Calculated properties

amorphous HfO2 surface with an OH density of 6.7 nm⁻², reaction OctSH → C8H17S* + H* (by S-H scission; OctSH = 1-octanethiol), 2.39 nm² surface unit cell by r²SCAN+rVV10 (remark: not checked against measurements; one patch of a glass that a learned potential made; the product is barely a minimum) => adsorbed-product state energy with respect to the isolated reactants -1.16 eV
bare W(110), reaction C9H13O3Si* + H2O → SiPh(OMe)3 + OH* at a full inhibitor layer of trimethoxy(phenyl)silane (bound by SiPh(OMe)3 → SiC9H13O3* + ½ H2; 1.3 per nm²), 1.48 nm² cell by rev-vdW-DF2//r²SCAN+rVV10 (remark: r2SCAN+rVV10 missed its lab check on layers' densities and losses; a higher saddle may lie on the way; crowded by its periodic images; includes a rearrangement of the surface; some of the layer's molecules broke further as it was packed) => barrier height measured from the adsorbed state 0.84 eV
bare Cu(111), (cyclopentadienyl)tris(dimethylamido)hafnium adsorbed on a full inhibitor layer of butyltrihydroxysilane (bound by Si(nBu)(OH)3 → SiC4H11O3* + ½ H2; 5.4 per nm²), 1.48 nm² cell by rev-vdW-DF2//r²SCAN+rVV10 (remark: not checked against measurements; the reference layer relaxed to a lower form) => molecular ΔE_ads (negative for binding) -0.48 eV
bare TiN(100), reaction [C6H5S]* + Mo(CO)6 → [C6H5S]Mo(CO)5* + CO at a full inhibitor layer of benzenethiol (bound by PhSH → C6H5S* + ½ H2; 2.8 per nm²), 1.78 nm² cell by r²SCAN+rVV10 (remark: not checked against measurements; an unconfirmed saddle) => saddle-point energy relative to the isolated reactants 0.65 eV